Simulation summary

When the reaction SnCl4(g) + H* → SnCl3* + HCl(g) (exchange with a surface group; the two bonds swap partners) at a surface Si atom on H-covered Si(111) (1.15 nm² cell) is calculated with transition-state theory on r2SCAN+rVV10 (remark: not checked against measurements; other bonds change too), the log10 of the rate of crossing the barrier in s⁻¹ (from the gas at 1 Torr, per free site, 400 °C) is -8.9, the log10 of the rate of crossing the barrier in s⁻¹ (from the gas at 1 Torr, per free site, 600 °C) is -6.4, the log10 of the rate of crossing the barrier in s⁻¹ (from the gas at 1 Torr, per free site, 800 °C) is -4.7, the log10 of the rate of crossing the barrier in s⁻¹ (from the gas at 1 Torr, per free site, 1000 °C) is -3.6, the log10 of the rate constant of crossing the barrier in s⁻¹ (from the adsorbed state, 400 °C) is 0.1 and the log10 of the rate constant of crossing the barrier in s⁻¹ (from the adsorbed state, 600 °C) is 3.0.